First-principles data

DFT-PBE predicts that La2FeScO6 [R-3] (remark: not the ground state) has a density of 6.069 g/cm3, a mean nearest-neighbour distance of 2.113 Å, a lattice parameter a of 5.726 Å, a lattice constant c of 13.72 Å and a ⟨d⟩ from the Sc site to its 6 NNs of 2.095 Å. DFT-PBE gives Sn8S2Se3Te3 [Pmm2] a density of 5.691 g/cm3, a mean nearest-neighbour distance of 2.876 Å, a lattice parameter a of 4.354 Å, a unit-cell parameter b of 8.704 Å, a lattice constant c of 12.57 Å and a d_avg (Sn site to first-shell neighbours) of 3.078 Å. DFT-PBEsol gives NiCdPb8 [C222] a density of 10.94 g/cm3, a mean nearest-neighbour distance of 2.812 Å, a lattice parameter a of 6.808 Å, a unit-cell parameter b of 11.83 Å, a lattice constant c of 6.891 Å and a d_avg (Pb site to first-shell neighbours) of 2.787 Å. rev-vdW-DF2 gives Sn4SSe2Te [Pm] a density of 5.875 g/cm3, a mean nearest-neighbour distance of 2.774 Å, a lattice parameter a of 4.566 Å, a unit-cell parameter b of 4.218 Å, a lattice constant c of 11.63 Å and a β angle of the conventional unit cell of 90.06 °.